First-principles data

Y$_7$Te (space group Cmcm, No. 63) by r2SCAN → modulus of elasticity in shear 28.7 GPa, E 71.3 GPa, transverse contraction ratio 0.24, ρ 4.90 g/cm³, bulk modulus of elasticity 45.7 GPa, universal anisotropy index A^U 0.20